Ta2Ga3 (P4/m, No. 83) | PET-OMat-S (machine-learned potential) | atomic volume: 17 Å³/atom
ZrTiSi4 (Amm2), (010) surface, 7.1 Å film | SevenNet-0 (machine-learned potential) | surface formation energy: 1.6 J/m^2